Simulation summary

1. orthorhombic Ca₂MgCo₂ (space group Immm), at the lattice parameters of Ca₂MgRh₂: SevenNet-0 (machine-learned potential) (remark: doubtful: it relaxed to a cell whose proportions differ from the given one's by over 8%) lowest optical phonon at the zone centre (negative if imaginary) 108.6 cm⁻¹
2. tetragonal ordered Ga₀.₈Al₀.₂N (space group I-4m2), under 8 GPa: HSE06 computed band gap 3.7 eV; vs lab value: Ga0.8Al0.2N (alloy, P63mc): optical gap = 3.88 eV (film, n-type, on sapphire, from transmission cut-off near 320 nm, nominal composition, optical transmission)